Cu5FeO4 [No. 119]; HSE06; volume 17.9 A^3/atom
YScO2(O2) [No. 12], nonmagnetic calculation; r2SCAN; volume 11.7 A^3/atom